First-principles data

DFT (PBE) run on orthorhombic Ag-Ga-Bi compound Ag6GaBi [Pmm2], biaxial ε∥ = -2.25%, (001) plane finished: density of states within about 0.2 eV of the Fermi level = 0.306 states/eV per atom, mean in-plane stress, positive in tension = -1.970 GPa
PBE+D3(BJ) run on tetragonal K6O2BrI [P4/mmm] finished: mean electron effective mass = 0.34 m_e
MACE-MPA-0 (machine-learned potential) run on CrMnO3 [R-3] finished: elastic constant C11 = 103.2 GPa, elastic constant C12 = 299.3 GPa, elastic constant C13 = 101.6 GPa, elastic constant C33 = 227.5 GPa, elastic constant C44 = -303.0 GPa
HSE06@PBE run on WMoO6 (tungsten molybdenum oxide), two-dimensional (2D) nanosheet, uniaxial strain of +1.2% parallel to the shortest primitive vector (remark: doubtful) finished: electron affinity = 6.50 eV
MACE-MPA-0 (machine-learned potential) run on tetragonal HfWO4 (hafnium tungsten oxide) [P4/mmm] finished: volume = 10.8 Å³/atom
PET-MAD-S 1.6 (machine-learned potential) run on CdZnW2O8 [P2] finished: volume = 11.7 Å³/atom
r²SCAN+D3(BJ) run on orthorhombic WMo3S6Se2 [Pmm2] finished: mean electron effective mass = 0.56 m_e
r2SCAN meta-GGA run on orthorhombic WGeO4 [Pnna], biaxial ε∥ = +1%, (010) plane finished: volume = 13.4 Å³/atom
GFN1-xTB (tight binding) run on ZrPtS2Se2, sheet, +0.75% biaxial strain in its plane (remark: doubtful: this method may have relaxed the cell to another structure than the given one; without LO-TO splitting) finished: highest zone-center phonon frequency = 311 cm-1
DFT (PBEsol) run on rhombohedral CdMnS2 (cadmium manganese sulfide) [R3m] (remark: not the ground state) finished: lattice constant a = 4.029 Å, lattice constant c = 19.55 Å, density = 4.196 g/cm³, mean distance to the nearest neighbour = 2.416 Å
DFT (PBEsol) run on Ti2Rh5Ni2Al5 [P4mm] finished: formation energy = -0.88 eV/atom
MS2 run on orthorhombic InAlPAs [Pmm2], -1% uniaxial strain parallel to [100] finished: mean electron effective mass = 0.30 m_e
r2SCAN meta-GGA run on InAl2SbAs2 [Imm2] finished: density = 4.571 g/cm³, mean distance to the nearest neighbour = 2.544 Å, lattice constant a = 4.212 Å, lattice constant b = 4.240 Å, lattice constant c = 17.92 Å, mean distance from the Sb site to its 4 nearest neighbours = 2.701 Å
PET-OMat-S+D3(BJ) (machine-learned potential) run on trigonal SnZr3SSe7 [P3m1] finished: formation energy = -1.14 eV/atom
PBE+SOC run on CdSiSeTe2, two-dimensional (2D) nanosheet (remark: doubtful) finished: density of states within about 0.2 eV of the Fermi level = 0.391 states/eV per atom
DFT (PBEsol) run on Ni2GeSi [Pmc21], -1.2% biaxial strain in the (001) plane finished: longest distance from Ni to its first shell of neighbours = 2.733 Å, strain normal to the (001) plane = 1.479 %
PBE+D3(BJ) run on monoclinic GaAlO3 (gallium aluminum oxide) [Cm] finished: mean electron effective mass = 0.32 m_e
GFN1-xTB (tight binding) run on trigonal InGa3P3As [P3m1] finished: volume = 23.4 Å³/atom
HSE03 run on InTe (indium monotelluride), two-dimensional (2D) nanosheet, ε_biax = +1% in plane finished: electron affinity = 4.05 eV
DFT (PBEsol) run on IrNiSi [F-43m] finished: density of states within about 0.2 eV of the Fermi level = 0.810 states/eV per atom, mean Fermi velocity = 3.627 10⁵ m/s
optB88-vdW run on rhombohedral BaHfH6 (barium hafnium hydride) [R-3m], at a pressure of 3 GPa finished: density of states within about 0.2 eV of the Fermi level = 0.080 states/eV per atom
revPBE run on tetragonal KAuRe2O8 (potassium gold rhenium oxide) [I-4] (remark: doubtful: it includes the strain energy of another functional's geometry) finished: formation energy = -1.26 eV/atom
DFT-LDA run on monoclinic GeSi6C [Pm] finished: volume = 17.0 Å³/atom
mBJ run on PbHgSSe [R3m], at 1 GPa finished: computed smallest direct gap = 1.324 eV